Simulation summary

NaMgAlH6 [P4_2nm, #102]
functional: r2SCAN meta-GGA
V_zz at the Na nucleus: 0.43 ×10²¹ V/m²
Na quadrupolar asymmetry parameter η_Q: 0.66
magnitude of the Na quadrupole coupling constant: 1.08 MHz
highest zero-field quadrupole resonance frequency of the Na nuclei: 0.581 MHz
V_zz at the Mg nucleus: 0.41 ×10²¹ V/m²
Mg quadrupolar asymmetry parameter η_Q: 0.11

MoMnB3 [Cmcm, #63]
functional: r2SCAN meta-GGA
Mo 4d contribution to N(E_F) in states per eV per Mo atom: 0.66
Mn 3d contribution to N(E_F) in states per eV per Mn atom: 0.58
B 2p contribution to N(E_F) in states per eV per B atom: 0.095

Cs2SnI2Cl4 [I4/mmm]
functional: r2SCAN meta-GGA
r²SCAN energy gap without spin-orbit interaction: 1.56 eV

TiTaInC [P-6m2, #187]
functional: r2SCAN meta-GGA
V/N: 15.2 Å3/atom

VIr2Zn [P4/mmm, #123]
functional: r2SCAN meta-GGA
computed band gap: 0.00 eV

C15 TaCo2 [Fd-3m, #227]
functional: r2SCAN meta-GGA
number of electrons in occupied 5d states per Ta atom: 4.1
E_F-referenced center of mass of the occupied Ta 5d partial DOS: -2.53 eV
number of electrons in occupied 3d states per Co atom: 7.7
E_F-referenced center of mass of the occupied Co 3d partial DOS: -2.72 eV

Zr3AuN [Cmcm]
functional: r2SCAN meta-GGA
imaginary part of the interband dielectric function at 0.5 eV: 36
imaginary part of the interband dielectric function at 0.75 eV: 34
imaginary part of the interband dielectric function at 1 eV: 28
imaginary part of the interband dielectric function at 1.25 eV: 27
imaginary part of the interband dielectric function at 1.5 eV: 24
imaginary part of the interband dielectric function at 2 eV: 22

C21H12OS2 [P2/c, #13]
functional: r2SCAN+rVV10
effective mass of holes at an angle of 16° to [10−1]: 2.9 m_e
effective mass of holes at an angle of 30° to [101]: 5.4 m_e
hole eff. mass (b direction): 12 m_e

Rb3AsSe4 [Pnma, #62]
functional: r2SCAN+SOC
VB spin splitting: 0.00 meV
VB spin-splitting coefficient α: 0.00 eV Å
energy separation of the spin-split conduction bands: 0.00 meV
coefficient α of the linear-in-k spin splitting in the conduction band: 0.00 eV Å

Tl3Nd3NpS8 [R-3m, #166]
functional: r2SCAN+rVV10
CBM effective mass: 4.10 m_e

Sc2SbSe [Pmma, #51]
functional: r2SCAN meta-GGA
NN Sc–Sb separation: 2.86 Å
NN Sc–Se separation: 2.86 Å

IrO3 [P6322]
functional: r2SCAN meta-GGA
bare conduction-electron plasma energy E_p: 3.77 eV
minimum unscreened plasma energy over polarizations: 3.18 eV
lowest plasmon frequency: 4.07 eV
width of the transparency window above the plasmon: 0.00 eV
plasmonic FOM (−Re ε/Im ε) at 633 nm: 0.41
absorptance averaged over the solar spectrum in the opaque limit: 40 %

VW2Mo3 [Cmmm, #65]
functional: r2SCAN meta-GGA
remark: metallic, and in good metals electrons carry most of the heat
K/μ: 2.17
longitudinal wave speed c_L: 5.91 km/s
shear sound velocity: 3.16 km/s
average sound velocity: 3.53 km/s
θ_D: 423 K
minimum lattice thermal conductivity: 1.1 W/(m·K)

TlBF4 [Pnma, #62]
functional: r2SCAN meta-GGA
pressure coefficient of the band gap dE_g/dP: -77.9 meV/GPa
computed hydrostatic deformation potential of the gap (dE_g/dlnV): 1.70 eV
computed logarithmic volume derivative of the minimum direct bandgap: 2.00 eV
bulk modulus (K): 21.8 GPa
lab value: bulk modulus = 16.8 GPa

AgAu9In2 [P4/mmm, #123]
functional: r2SCAN meta-GGA
single-crystal elastic constant C11: 146 GPa
single-crystal elastic constant C12: 126 GPa
single-crystal elastic constant C13: 125 GPa
single-crystal elastic constant C33: 142 GPa
single-crystal elastic constant C44: 19.9 GPa
single-crystal elastic constant C66: 19.5 GPa

NiTa8Se8 [Pnma, #62]
functional: HSE06 hybrid DFT
magnitude of the largest Ni magnetic moment within atomic spheres: 0.32 Bohr magnetons
magnitude of the largest Ta magnetic moment within atomic spheres: 0.13 Bohr magnetons